Computed values

| crystal | space group | theory | formation energy [eV per atom] |
|---|---|---|---|
| Co2PtAl4 | R-3m | optPBE-vdW | -0.65 |
| RbInP | C2/m | PET-MAD-S 1.6 (machine-learned potential) | -0.53 |